First-principles data

VWSe4 in P-6m2, v_W[0] center, supercell size: 24 atoms / PBE+D3(BJ) / average outward displacement of the defect's nearest neighbors -0.034 Å / largest host-atom relaxation distance 0.040 Å
ordered ZnS0.5Se0.5 in P3m1, V_S[0] center (site 3 of 3), supercell size: 36 atoms / PBE / average outward displacement of the defect's nearest neighbors -0.057 Å / largest host-atom relaxation distance 0.782 Å
Ge2SiN4 in Cc, Si_Ge[0] center (site 2 of 2), supercell size: 28 atoms / PBEsol / average outward displacement of the defect's nearest neighbors -0.094 Å / largest host-atom relaxation distance 0.102 Å
niobium phosphide in I41md, V_Nb[0] center, supercell size: 36 atoms / PBE / average outward displacement of the defect's nearest neighbors -0.024 Å / largest host-atom relaxation distance 0.063 Å
Ga8P3As3Sb2 in Pm, V_P[0] center (site 3 of 3), supercell size: 32 atoms / r2SCAN / average outward displacement of the defect's nearest neighbors -0.069 Å / largest host-atom relaxation distance 0.561 Å
ordered GaSe0.5S0.5 in P-3m1, V_Ga[0] center (next to 1 Ga and 3 Se), supercell size: 32 atoms / PBE+D3(BJ) / average outward displacement of the defect's nearest neighbors 0.184 Å / largest host-atom relaxation distance 1.288 Å
In2Ga3AlSb6 in P3m1, neutral Al-on-In antisite (site 1 of 2), 36-atom cell / LDA / average outward displacement of the defect's nearest neighbors -0.109 Å / largest host-atom relaxation distance 0.116 Å
benitoite-type TiBaSi3O9, V_O[0] center (2-fold site), supercell size: 28 atoms / PBE / average outward displacement of the defect's nearest neighbors -0.190 Å / largest host-atom relaxation distance 0.224 Å
iron oxyfluoride in Pmn21, V_O[0] center, supercell size: 24 atoms / PBEsol / average outward displacement of the defect's nearest neighbors 0.133 Å / largest host-atom relaxation distance 0.243 Å
AlB2N2P in Cm, V_P[0] center, supercell size: 36 atoms / r2SCAN+D3(BJ) / average outward displacement of the defect's nearest neighbors -0.094 Å / largest host-atom relaxation distance 0.585 Å
TiZr2HfO8 in P-42m, V_O[0] center (3-fold site), supercell size: 24 atoms / PBEsol / average outward displacement of the defect's nearest neighbors -0.008 Å / largest host-atom relaxation distance 0.128 Å
Cr3Si-type HgTi3, V_Ti[0] center, supercell size: 32 atoms / PBE / average outward displacement of the defect's nearest neighbors -0.016 Å / largest host-atom relaxation distance 0.128 Å
Mo3WS3Se5 in P3m1, V_S[0] center (site 3 of 3), supercell size: 36 atoms / PBE+D3(BJ) / average outward displacement of the defect's nearest neighbors 0.009 Å / largest host-atom relaxation distance 0.091 Å
ordered GaAs0.5Sb0.5 in P3m1, Sb_Ga[0] center (next to 1 As and 3 Sb), supercell size: 36 atoms / r2SCAN / average outward displacement of the defect's nearest neighbors 0.249 Å / largest host-atom relaxation distance 0.337 Å
ordered Sn0.25Si0.25Ge0.5 in Pmn21, Ge_Si[0] center, supercell size: 32 atoms / r2SCAN / average outward displacement of the defect's nearest neighbors 0.044 Å / largest host-atom relaxation distance 0.045 Å
Ga4PAs2Sb in Pmm2, As_Sb[0] center, supercell size: 32 atoms / PBEsol / average outward displacement of the defect's nearest neighbors -0.124 Å / largest host-atom relaxation distance 0.127 Å
wurtzite ZnTe in P63mc, neutral Te vacancy, 36-atom cell / PBEsol / average outward displacement of the defect's nearest neighbors -0.129 Å / largest host-atom relaxation distance 1.176 Å
SiGe in P3m1, neutral Si vacancy (site 2 of 4), 32-atom cell / PBE / average outward displacement of the defect's nearest neighbors -0.126 Å / largest host-atom relaxation distance 0.361 Å
BiPtHf in I4mm, Pt_Bi[0] center, supercell size: 27 atoms / PBE / average outward displacement of the defect's nearest neighbors -0.033 Å / largest host-atom relaxation distance 0.245 Å
Ga2In2PAs3 in R3m, V_In[0] center (next to 3 As and 1 P), supercell size: 32 atoms / PBE / average outward displacement of the defect's nearest neighbors -0.269 Å / largest host-atom relaxation distance 0.374 Å
Al7AsSb6 in R3m, V_Al[0] center (site 2 of 7), supercell size: 42 atoms / r2SCAN / average outward displacement of the defect's nearest neighbors 0.076 Å / largest host-atom relaxation distance 0.336 Å
MoTaSSe3 in P3m1, S_Se[0] center (site 1 of 3), supercell size: 24 atoms / PBE+D3(BJ) / average outward displacement of the defect's nearest neighbors -0.029 Å / largest host-atom relaxation distance 0.029 Å
ordered Ge0.375Si0.625 in Cm, V_Si[0] center (site 2 of 5), supercell size: 32 atoms / PBEsol / average outward displacement of the defect's nearest neighbors -0.361 Å / largest host-atom relaxation distance 0.509 Å
ordered In0.5Ga0.5N in P3m1, V_In[0] center (site 1 of 3), supercell size: 36 atoms / PBEsol / average outward displacement of the defect's nearest neighbors 0.083 Å / largest host-atom relaxation distance 0.192 Å